DFT results

F_i in 1T-HfS2 was studied in r2SCAN+rVV10, where its d_NN(F–Hf) at q = +1 equals 2.08 Å and its d_NN(F–Hf) at q = -1 equals 2.16 Å.